DFT results

Q: What does GGA-PBEsol give for Co4FePd2Pt3 in Pmm2 (at p = 15 GPa)?
A: The V/N is 12.2 Å³/atom.

Q: What does PET-OMAD-S (machine-learned potential) give for SbYZn in P63/mmc?
A: The C44 is 35.77 GPa and the Poisson's ratio (Voigt–Reuss–Hill average) is 0.398.

Task: estimate the r²SCAN result for AsCoLa in I41md.
Answer: formation energy from the elements -0.87 eV/atom

Q: What does rSCAN give for Ge2Hf3Nb3Si in P-62m?
A: The calculated band-gap energy is 0.00 eV.